According to LAK on r²SCAN geometries, an O atom (bonded to 3 Ga; 2.99 Å from the defect) at an O vacancy holding two H (charge +2; as one H on metal and a hydroxyl; the missing O was bonded to 1 In, 1 Ga and 1 Zn; nearest metals Ga at 1.8 Å, In at 2.4 Å, Zn at 2.5 Å, Zn at 3.0 Å and Ga at 3.6 Å) in non-crystalline InGaZnO4 (remark: such values missed their lab check; a learned potential made the glass) has a quadrupole coupling C_Q of ¹⁷O of 5.77 MHz.